First-principles data

compound & space group & functional & result & observed \\
\hline
BaTiN2 & Cmce & r2SCAN & crystallographic density D$_x$ 4.97 g/cc; energy relative to competing phases 21 meV atom⁻¹; atomisation energy per atom 5.58 eV/atom & - \\
Mn$_4$Cu$_3$CaO$_{12}$ & Im$\bar{3}$ & PBE+U & formation energy -1.62 eV/atom & - \\
VFeK$_2$S$_4$ & P4$_2$22 & HSE06 & formation energy -1.20 eV/atom & - \\
Bi$_2$O$_3$ (bismuth trioxide) & Pnma & r²SCAN+D4 & formation energy -1.29 eV/atom & Bi2O3 (bismite, P21/c): formation enthalpy = -137.4 kcal/mol \\